Simulation summary

NiO6OsSr [P312, no. 149] | r2SCAN+U | magnetisation μ_0M: 0.19 T
Cs(NO3)2 [C2/c] | r2SCAN | magnetisation μ_0M: 0.076 T | Fermi-level spin polarization: -100 %
FePt14Rh [Amm2, no. 38] | r2SCAN | magnetisation μ_0M: 0.45 T | Fermi-level spin polarization: -4 %
CoIr2Ru [I4/mmm, no. 139] | r2SCAN | magnetisation μ_0M: 0.50 T | Fermi-level spin polarization: -2 %
CrNbPt2 [P4/mmm, no. 123] | r2SCAN | magnetisation μ_0M: 0.39 T | Fermi-level spin polarization: -5 %
Sr2PuVO6 [P21/c] | r2SCAN+U | magnetisation μ_0M: 0.43 T
Co3Cr3Mn2O16 [Cm, no. 8] | r2SCAN+U | magnetisation μ_0M: 0.73 T
Cl6Cs2NaNi [P-3m1, no. 164] | r2SCAN+U+rVV10 | magnetisation μ_0M: 0.043 T | Fermi-level spin polarization: 100 %
MoRu5V6 [Cmmm, no. 65] | r2SCAN | magnetisation μ_0M: 0.21 T | Fermi-level spin polarization: 65 %
F6MnNp [Fm-3m, no. 225] | r2SCAN+U | magnetisation μ_0M: 0.60 T
Ba2Ca3Si4 [C2/m, no. 12] | r2SCAN | magnetisation μ_0M: 0.025 T | Fermi-level spin polarization: 15 %
CuNi5 [P4/mmm, no. 123] | r2SCAN | magnetisation μ_0M: 0.63 T | Fermi-level spin polarization: -73 %